DFT results

| Compound | Space group | Case | Method | Remark | Result | lab value |
|---|---|---|---|---|---|---|
| Li3AgMg2C4O12 | P1, no. 1 | - | GGA-PBEsol | - | energy of mixing from Ag2MgC2O6 and Li2MgC2O6 in the R-3 structure 15.49 meV/atom | - |
| hcp aluminium (10-10) surface | - | 9.8 Å film | PW91 | doubtful: it includes the strain energy of another functional's geometry | surface energy 0.8 J/m² | Al (Fm-3m): mean surface energy = 0.98 J/m² (crystal-vapor) |
| NbAlN2 | P-3m1, no. 164 | under +2.4% of biaxial strain in the (0001) plane (on the ordered crystal's own axes) | r2SCAN+D3(BJ)-ATM+SOC | - | density of states within about 0.4 eV of the Fermi level 0.268 states/eV per atom | - |
| GeSiO4 | P21 | (001) surface, 21.1 Å film | r2SCAN meta-GGA | - | mean distance to the nearest neighbour 1.646 Å; distance between the film's outermost nuclei 20.37 Å; shortest distance between two atoms 1.611 Å | - |
| Hf2ZrS6 | P-3m1, no. 164 | neutral sulfur antisite on the zirconium site (S_Zr), 36-atom cell, from the pure elements | DFT-LDA | doubtful: it includes the strain energy of another functional's geometry | formation energy 6.1 eV | - |
| InAlO3 (10-10) surface | P63/mmc, no. 194 | 11.3 Å film | GGA-PBEsol | - | electron affinity 4.3 eV | - |
| Cs2NaScF6 | Fm-3m | (110) surface, 9.1 Å film | rSCAN | doubtful: it includes the strain energy of another functional's geometry | surface energy 0.4 J/m² | - |
| GeSi3 | P3m1, no. 156 | arsenic dopant on a germanium site (As_Ge), 5.56% As | GGA-PBE | - | lattice constant a 3.899 Å; lattice constant c 6.426 Å; mean distance from the doped site to its 4 nearest neighbours 2.449 Å; change in volume per atom -0.020 % | - |
| hexagonal BaTiS3 | P63/mmc | - | GGA-PBE | - | lattice constant a 6.783 Å; lattice constant c 5.833 Å; density 4.021 g/cm³; mean distance to the nearest neighbour 2.626 Å; mean distance from Ti to its 6 nearest neighbours 2.434 Å | a = 6.73, c = 5.829 Å (BaNiO3 type, hexagonal axes, may be orthorhombic) |
| InAlP2 (010) surface | Pmc21, no. 26 | 13.8 Å film | HSE03 | - | ionization energy 5.7 eV | - |
| diindium trioxide | R3m, no. 160 | cerium dopant on an indium site (Ce_In) (5-fold site), 1 in 14 | r2SCAN meta-GGA | - | lattice constant a 3.539 Å; lattice constant c 18.98 Å; mean distance from the doped site to its 5 nearest neighbours 2.177 Å; change in volume per atom 2.256 % | - |
| In2GaPAs2 | Imm2 | - | GGA-PBE | doubtful | shear modulus (Hill average) 30.87 GPa; Young's modulus (Hill average) 78.10 GPa; Poisson's ratio (Hill average) 0.265; Vickers hardness (empirical estimate) 4.661 GPa; longitudinal speed of sound in a polycrystal 4.384 km/s; transverse speed of sound in a polycrystal 2.479 km/s | - |